Calculated properties

1. La3FeAu in C2/m, (010) surface, 7.7 Å film: HSE06 calculated band gap E$_g$ 0.00 eV
2. CaB$_2$C$_2$ (100) in #140, 10.7 Å film: HSE06 calculated band gap E$_g$ 1.89 eV
3. Tl$_4$InBr$_5$ (100) in #87, 15.5 Å film: HSE12s+SOC calculated band gap E$_g$ 2.44 eV
4. HgPb$_2$Br$_4$ (001) in #12, 21.7 Å film: HSE12s calculated band gap E$_g$ 2.48 eV
5. Pt$_2$Cu (001) in #63, 7.7 Å film: PBEsol calculated band gap E$_g$ 0.00 eV
6. PtAu in P4/nmm, (100) surface, 11.2 Å film: HSE06 calculated band gap E$_g$ 0.00 eV; vs lab value: bulk Au0.5Pt0.5 (alloy): band gap 0 eV (metallic, no gap)
7. NbFeGe in Pnma, (010) surface, 5.7 Å film: PBEsol calculated band gap E$_g$ 0.00 eV
8. PtPd3 in I4/mmm: HSE06 calculated band gap E$_g$ 0.00 eV